Computed values

formula	space group	system	functional	remark	result
(010)-oriented InHg2AgS4 surface	No. 8	8.2 Å thin film	hybrid DFT (HSE06)	-	calculated smallest direct gap 2.162 eV
(001)-oriented Cu6Pt surface	No. 139	11.4 Å thin film	hybrid DFT (HSE06)	-	calculated band gap 0.00 eV
Ga7InTe4S4	No. 156	As substituting for Te (site 2 of 4), 1/12 substitution	rVV10	doubtful: the cell isn't fully relaxed	substitution energy 0.71 eV
(100)-oriented ZnNi2Co surface	No. 139	7.1 Å thin film	DFT (LDA)	-	density of states within about 0.2 eV of the Fermi level 1.413 states/eV per atom; largest spin moment on one atom 1.813 μB
chalcopyrite copper indium ditelluride	-	Ta substituting for In, 1/8 substitution	r²SCAN+rVV10	doubtful: it includes the strain energy of another functional's geometry	substitution energy 2.16 eV
SnSSe	No. 10	freestanding sheet, 2 layers thick	r²SCAN+D3(BJ)	-	ionization potential 6.44 eV
Au14MnMg	No. 123	neutral O interstitial, 32-atom supercell	DFT (LDA)	-	density of states within about 0.4 eV of the Fermi level 0.328 states/eV per atom; spin polarisation near the Fermi level -14.65 %; largest spin moment on one atom 4.018 μB
Al2Ga2N3As	No. 1	neutral Ga vacancy (site 3 of 4), 32-atom supercell	HISS	-	density of states within about 0.4 eV of the Fermi level 0.102 states/eV per atom
CuNi4Co3	No. 99	-	DFT (r2SCAN)	-	bulk modulus 208 GPa
CuNiMg4	No. 124	-	hybrid DFT (HSE06)	doubtful: it includes the strain energy of another functional's geometry	energy of formation -0.14 eV per atom
Pt4WMo	No. 12	-	PET-OMAD-S (machine-learned potential)	-	volume 14.9 Å³ per atom
InKTe2	No. 140	neutral native Te interstitial, 32-atom supercell	HSE12	-	calculated widest gap near the Fermi level 1.993 eV; calculated gap between filled and empty levels 1.993 eV
Cd4Zn2STe5	Cm	Se substituting for Te (site 1 of 5), 1 in 15	CAM-B3LYP	-	calculated widest gap near the Fermi level 3.869 eV; calculated gap between filled and empty levels 3.869 eV
chalcopyrite silver gallium diselenide	-	Te substituting for Ga, doped with 25% tellurium	DFT (PBEsol)	-	net spin moment of the cell 0.914 μB; largest spin moment on one atom 0.230 μB
(010)-oriented Tl2NaKO2 surface	No. 8	7.1 Å thin film	DFT (r2SCAN)	-	electron affinity 2.12 eV
SrGe2P2	R-3m	-	DFT (r2SCAN)	-	density of states within about 0.4 eV of the Fermi level 0.083 states/eV per atom
B1 scandium monosulphide	-	Na substituting for Sc, 1/16 substitution	DFT (r2SCAN)	-	substitution energy 0.38 eV
(11-20)-oriented Ag2PdBa surface	No. 166	6.9 Å thin film	DFT (LDA)	doubtful: it includes the strain energy of another functional's geometry	surface energy 1.08 J/m²
MnCo2Sn	Fm-3m	Bi substituting for Sn, 1 in 8	AM05	doubtful	net spin moment of the cell 41.18 μB
MoTaN	No. 129	Lu substituting for Ta, 1/8 substitution	DFT (r2SCAN)	-	lattice constant a 3.100 Å; lattice constant c 7.811 Å; mean distance from the doped site to its 5 nearest neighbours 2.277 Å; change in volume per atom 1.433 %
AlGa2P3	No. 156	neutral Al vacancy (site 2 of 2), 36-atom supercell	DFT (PBEsol)	-	mean outward shift of the defect site's first shell of neighbours -0.210 Å; largest shift of a host atom 0.211 Å
Sn3Ge2S5Se5	No. 8	freestanding sheet, thickness 1 layer	r²SCAN+D3(BJ)	-	mean distance to the nearest neighbour 2.530 Å; height between the outermost atoms 3.158 Å; lattice constant a 3.658 Å; lattice constant b 31.52 Å
(110)-oriented Hg2SeTe surface	No. 122	6.7 Å thin film	GW (G0W0 from PBEsol)	-	calculated band gap 1.60 eV
FeCr2MnMo2	No. 12	-	DFT (r2SCAN)	-	density 9.076 g/cm³; mean distance to the nearest neighbour 2.463 Å; mean distance from Cr to its 6 nearest neighbours 2.345 Å; mean distance from Mn to its 6 nearest neighbours 2.367 Å
Cd6S4SeTe	No. 146	Al substituting for Cd (next to 3 S and 1 Se), 1/12 substitution	rMS-RPBEl	-	substitution energy 0.35 eV
Ga2AlS3	No. 8	-	PBEsol+D3(BJ)	doubtful: it includes the strain energy of another functional's geometry	energy of formation -0.77 eV per atom
(11-20)-oriented OsCrKO6 surface	No. 149	5.1 Å thin film	PBEsol+DMFT	not the ground state	largest lasting moment of a d shell in the paramagnet 1.075 μB; largest instantaneous moment of a d shell 1.839 μB
(001)-oriented WCa2O5 surface	No. 5	5.4 Å thin film	DFT (PBEsol)	-	ionization potential 5.11 eV
(10-10)-oriented Rh3ZrY2 surface	No. 164	16.3 Å thin film	hybrid DFT (HSE06)	-	work function 2.86 eV
(001)-oriented Mo3Nb2Ta surface	No. 51	9.6 Å thin film	r²SCAN+SOC	doubtful: it includes the strain energy of another functional's geometry	surface energy 3.50 J/m²
SnSc2O2	No. 139	-	DFT (LDA)	-	density of states within about 0.2 eV of the Fermi level 0.197 states/eV per atom; shear modulus (Hill average) 35.23 GPa; Young's modulus (Hill average) 92.88 GPa; elastic constant C11 167.7 GPa; elastic constant C12 86.71 GPa; elastic constant C13 37.64 GPa
Pb8SSe7	Pmmm	-	LC-ωPBE	-	calculated widest gap near the Fermi level 5.454 eV; calculated gap between filled and empty levels 5.454 eV